Calculated properties

We ran WC on W substituting for Ti (site 1 of 2) in D024 TiPt3 (P63/mmc) (1 in 8) (remark: doubtful: it includes the strain energy of another functional's geometry) and found that its substitution energy is 2.74 eV.
When a Fe dopant on a Ru site in YRu<sub>2</sub>Ga<sub>2</sub>C (P4/mmm) (1-in-8 replacement) is calculated with HSE06 hybrid DFT, the density of states within about 0.4 eV of the Fermi level is 0.313 states/eV per atom.
We ran DFT (PBEsol) on the LaRu<sub>2</sub>SiAs (1 0 0) surface (I4mm) (d<sub>slab</sub> = 6.3 Å) and found that its density of states within about 0.2 eV of the Fermi level is 0.832 states/eV per atom.
When CoNiSnSb (Pmma) is calculated with PBEsol+DMFT, the theoretical band gap is 0.00 eV.
We ran HSE12s on the Ta<sub>3</sub>NbV (1 0 0) surface (C2/m) (d<sub>slab</sub> = 6.6 Å) and found that its theoretical band gap is 0.00 eV.
When a neutral N vacancy in Sr<sub>3</sub>ZnN (Pm-3m) (pure-element reservoirs, 35-atom supercell) is calculated with r2SCAN meta-GGA, the formation energy is 1.39 eV.
We ran DFT (PBEsol) on the HfTiMoCu (1 1 0) surface (P4mm) (d<sub>slab</sub> = 9.1 Å) and found that its work function is 4.44 eV.
We ran r2SCAN meta-GGA on Si substituting for B in BaB2VO6 (R-3) (1 in 8) (remark: doubtful: the run may have ended in a false, metastable or unconverged electronic or spin state) and found that its theoretical widest gap near the Fermi level is 1.346 eV and its theoretical gap between filled and empty levels is 0.000 eV.
When a neutral W vacancy in TiW<sub>2</sub> (Fd-3m) (24 atoms/cell) is calculated with DFT-LDA, the density of states within about 0.4 eV of the Fermi level is 0.813 states/eV per atom.
When a film with its surfaces parallel to the (100) planes of HfRhSi (approximately 13 Å thick) is calculated with DFT (PBEsol), the work function is 3.21 eV.
We ran r2SCAN meta-GGA on the (001) surface of Cs2VF4 (I4/mmm) (14.6 Å film) (remark: not the ground state) and found that its net magnetic moment is 0.43 μB per atom.
We ran PET-MAD-S 1.6 (machine-learned potential) on VMo11 (Immm) and found that its formation energy is -0.04 eV per atom.
We ran HSE06 hybrid DFT on the (11-20) surface of RhCu3Al6 (P3m1) (8.3 Å film) and found that its theoretical band gap is 0.00 eV.
We ran HSE06 hybrid DFT on a neutral Si-on-Pd antisite (11-fold site) in SrPd6Si4 (P-6m2) (33-atom cell) and found that its density of states within about 0.4 eV of the Fermi level is 0.317 states/eV per atom.
We ran LC-ωPBE on a neutral interstitial Ar atom in Li<sub>3</sub>As (P6<sub>3</sub>/mmc) (24 atoms/cell) and found that its theoretical widest gap near the Fermi level is 5.027 eV and its theoretical gap between filled and empty levels is 5.027 eV.
We ran vdW-DF-cx on CoCuF<sub>6</sub> (C2/m) (remark: doubtful) and found that its largest spin moment on one atom is 2.686 μB.